Computed values

DFT-PBEsol predicts that rhombohedral Sr4SnO6 in R-3c, No. 167 has a computed largest energy gap near the Fermi level of 3.110 eV and a computed electronic gap between occupied and empty levels of 3.110 eV.
DFT-HSE06 gives a neutral zirconium antisite on the gallium site (Zr_Ga) in tetragonal Zr4IrGa in P4/mcc, No. 124 (24-atom supercell, referenced to the pure elements) (remark: doubtful: it includes the strain energy of another functional's geometry) an E_form of 2.13 eV.
DFT-HSE06 gives Al8C2S5O3 in P1 an average distance from S to its 3 nearest neighbors of 2.283 Å.
DFT (LDA) gives Sn substituting for Nb in NbOBrI2 in C2 (16.7% Sn) (remark: doubtful) a net μ_spin per cell of 0.001 μB and a maximum local spin moment of 0.000 μB.
DFT-HSE06 predicts that a neutral vacant oxygen site (Va_O) (5-fold site) in monoclinic MgLa2TiO6 in C2/m, No. 12 (periodic cell with 30 atoms) has a computed largest energy gap near the Fermi level of 3.246 eV and a computed electronic gap between occupied and empty levels of 1.360 eV.
DFT-r2SCAN predicts that a neutral aluminum antisite on the gallium site (Al_Ga) (next to 1 As and 3 P) in rhombohedral Ga3Al5P4As4 in R3m, No. 160 (48-atom supercell, referenced to the pure elements) has an E_form of -0.44 eV.
DFT-PBEsol predicts that monoclinic Ag2Ga2SeTe3 in C2, No. 5 has an average volume per atom of 28.4 Å^3/atom.
DFT-r2SCAN gives the (100) surface of TiRhPtZn in I-4m2 (10.0 Å film) a density of states N(E) averaged over approximately E_F ± 0.2 eV of 0.725 states/eV per atom.